First-principles data

formula	case	method	remark	distance from the attacked Sn to the leaving O [Å]	distance from the attacked Sn to the molecule's O [Å]	distance from the molecule's O to the transferred H [Å]	distance from the leaving O to the transferred H [Å]
amorphous ZnSnO3	reaction Sn-O + H2O → Sn-OH + H-O of one molecule with one Sn-O bond, at one 2.15 Å bond picked for a low transition state, with the attacked Sn bonded to 6 O, and the leaving O to 2 Sn and 1 Zn at angles of 102° and 103° to the bond, in the product	r2SCAN+rVV10	a learned potential made the glass; other bonds change too; the attacked bond doesn't fully break	2.21	2.03	2.32	1.06